DFT results

KYO2 (P63/mmc) was studied in RS-DDH, where its calculated energy band gap equals 6.68 eV.
S2 Sb2 Se1 (R-3m) (pressurized to 4.5 GPa) was studied in rVV10, where its mean atomic volume equals 24.0 Å3/atom.
Ta2Pd (P4/nmm) was studied in PET-MAD-S 1.6 (machine-learned potential), where its arithmetic mean of the Voigt and Reuss shear moduli equals 50.30 GPa, its Hill Young's modulus E_H equals 137.0 GPa, its C11 equals 196.7 GPa, its C12 equals 171.1 GPa, its C13 equals 133.9 GPa and its C33 equals 219.0 GPa.
Nb1 Ni1 Si1 (P-62m) was studied in HSE12s+SOC, where its calculated energy band gap equals 0.00 eV.
Within HSE, Mo1 Rh6 W1 (P-6m2) is found to have a calculated energy band gap of 0.00 eV.
Within LDA, Al1 P1 S4 (I-4) is found to have a lowest zone-center optical phonon frequency (negative if imaginary) of 111.3 1/cm.
Au4 Ga4 La1 Sc2 Y1 (C2/m) was studied in PET-OMAD-S (machine-learned potential) (remark: without LO-TO splitting), where its top zone-centre optical mode equals 233 1/cm.
double perovskite Sr2AlTaO6 (Fm-3m) was studied in LDA (remark: doubtful: it includes the strain energy of another functional's geometry), where its ΔH_f equals -3.72 eV per atom.